Computed values

formula	symmetry	case	method	remark	result
In4TeSeS2	-	2D form, +2% in-plane uniaxial strain perpendicular to the shortest lattice vector	GGA-PBE	-	reciprocal of the direction-averaged inverse hole effective mass 0.281 m_e; E(ε) − E(0) 1.596 meV per atom; σ_2D (uniaxial, tensile positive) 0.898 N/m
ordered Ge0.5Si2.5N4	Pm, #6	-3% (010) biaxial strain	MS2	-	reciprocal of the direction-averaged inverse hole effective mass 1.003 m_e
ScPb2NbO6	Amm2, #38	-1.5% (001) biaxial strain	BLYP	-	reciprocal of the direction-averaged inverse hole effective mass 0.611 m_e
AgSbCl4	C2/m, #12	+3% (100) biaxial strain	vdW-DF-cx	doubtful	reciprocal of the direction-averaged inverse hole effective mass 2.182 m_e